Crystal, Space group, System, Theory, ⟨d_NN⟩ [angstrom], Shortest F–neighbor distance in the first coordination shell [angstrom], Distance from fluorine to the furthest atom in its first coordination sphere [angstrom]
Tl2SiF6, Fm-3m, "-3% biaxial strain in the (111) plane, other dimensions held", DFT-PBEsol, 1.971, 1.703, 1.703